Calculated properties

crystal; symmetry; method; result
PtPdGe2; No. 11; DFT (r2SCAN); "mean Bader charge (Pd) -0.30 e; mean Bader charge (Pt) -0.71 e; mean Bader charge (Ge) 0.50 e"
BiSr4I5; No. 12; r²SCAN+rVV10; "mean Bader charge (Sr) 1.49 e; mean Bader charge (Bi) -1.95 e; mean Bader charge (I) -0.80 e"
CaYPdCu; Amm2; DFT (r2SCAN); "mean Bader charge (Ca) 1.32 e; mean Bader charge (Y) 1.57 e; mean Bader charge (Pd) -1.71 e; mean Bader charge (Cu) -1.19 e"
Be5K2As4; No. 63; DFT (r2SCAN); "mean Bader charge (K) 0.75 e; mean Bader charge (Be) 1.55 e; mean Bader charge (As) -2.32 e"